First-principles data

DD-RSH-CAM predicts that As on Zn's site in MgZnSe2 [P-4m2] (an ordered alloy) has a zero phonon line (hole capture at charge 0) of 2.30 eV, a relaxation energy (hole capture at charge 0) of 1.07 eV, a mean phonon energy (hole capture at charge 0) of 17 meV, a lower bound on the Huang Rhys factor (hole capture at charge 0) of 62.6, a classical barrier to nonradiative capture (hole capture at charge 0) of 0.36 eV and an emission peak if radiative (hole capture at charge 0) of 1.24 eV.

HSE06 gives a Pd atom occupying an Al lattice site (PdAl) in rhombohedral LAO a zero phonon line (electron capture at charge +1) of 2.85 eV, a relaxation energy (electron capture at charge +1) of 1.36 eV, a mean phonon energy (electron capture at charge +1) of 85 meV, a lower bound on the Huang Rhys factor (electron capture at charge +1) of 16.1, a classical barrier to nonradiative capture (electron capture at charge +1) of 0.41 eV and an emission peak if radiative (electron capture at charge +1) of 1.49 eV.

DD-RSH-CAM predicts that a vanadium atom occupying a Sc lattice site in ordered Sc0.125Al0.875N [Cm, no. 8] (alloy with an ordered atomic arrangement) (remark: this method missed its lab check on levels) has a zero phonon line (electron capture at charge +1) of 3.38 eV, a relaxation energy (electron capture at charge +1) of 0.91 eV, a mean phonon energy (electron capture at charge +1) of 97 meV, a lower bound on the Huang Rhys factor (electron capture at charge +1) of 9.3, a classical barrier to nonradiative capture (electron capture at charge +1) of 1.69 eV and an emission peak if radiative (electron capture at charge +1) of 2.48 eV.

DD-RSH-CAM gives Ru on C's site in Si2CN4 [Aea2] a zero phonon line (hole capture at charge -1) of 4.15 eV, a relaxation energy (hole capture at charge -1) of 1.68 eV, a mean phonon energy (hole capture at charge -1) of 75 meV, a lower bound on the Huang Rhys factor (hole capture at charge -1) of 22.4, a classical barrier to nonradiative capture (hole capture at charge -1) of 0.91 eV and an emission peak if radiative (hole capture at charge -1) of 2.47 eV.

r2SCAN with HSE06 band edges predicts that a Sb atom occupying a Zn lattice site (SbZn) in ordered ZnSe0.25S0.75 [P-43m, no. 215] (alloy with an ordered atomic arrangement) has a zero phonon line (hole capture at charge 0) of 2.08 eV, a relaxation energy (hole capture at charge 0) of 0.53 eV, a mean phonon energy (hole capture at charge 0) of 20 meV, a lower bound on the Huang Rhys factor (hole capture at charge 0) of 26.3, a classical barrier to nonradiative capture (hole capture at charge 0) of 1.13 eV and an emission width at 300 K (hole capture at charge 0) of 0.40 eV.

r2SCAN with HSE06 band edges gives the Mo interstitial (Mo_i) in ordered Ga0.75Al0.25P [P-43m, no. 215] (alloy with an ordered atomic arrangement) (remark: a lower state may be missing) a zero phonon line (electron capture at charge +1) of 1.25 eV, a relaxation energy (electron capture at charge +1) of 0.14 eV, a mean phonon energy (electron capture at charge +1) of 34 meV, a lower bound on the Huang Rhys factor (electron capture at charge +1) of 4.0, a classical barrier to nonradiative capture (electron capture at charge +1) of 2.28 eV and an emission width at 300 K (electron capture at charge +1) of 0.21 eV.

DD-RSH-CAM gives the Mg interstitial (Mg_i) in zircon (ZrSiO4) (remark: the carriers may be the host's own; a lower state may be missing; this method missed its lab check on levels) a zero phonon line (hole capture at charge +1) of 6.16 eV, a relaxation energy (hole capture at charge +1) of 1.07 eV, a mean phonon energy (hole capture at charge +1) of 89 meV, a lower bound on the Huang Rhys factor (hole capture at charge +1) of 12.0, a classical barrier to nonradiative capture (hole capture at charge +1) of 6.01 eV and an emission peak if radiative (hole capture at charge +1) of 5.08 eV.

DD-RSH-CAM gives a Sb atom occupying a P lattice site (SbP) in ordered In0.25Al0.75P [P-43m, no. 215] (alloy with an ordered atomic arrangement) a zero phonon line (electron capture at charge +1) of 2.37 eV, a relaxation energy (electron capture at charge +1) of 0.29 eV, a mean phonon energy (electron capture at charge +1) of 30 meV, a lower bound on the Huang Rhys factor (electron capture at charge +1) of 9.7, a classical barrier to nonradiative capture (electron capture at charge +1) of 3.71 eV and an emission peak if radiative (electron capture at charge +1) of 2.08 eV.